Simulation summary

amorphous InGaZnO4 (cooled at 270 K/ps), O atom (bonded to 2 In and 1 Ga at 1.86 to 2.18 Å), defect-free, quenched sample 7 by HSE06 on r2SCAN geometries (remark: such values missed their lab check; a learned potential made the glass; the sign means little, as η is near 1) → nuclear quadrupole coupling constant C_Q of ¹⁷O 4.54 MHz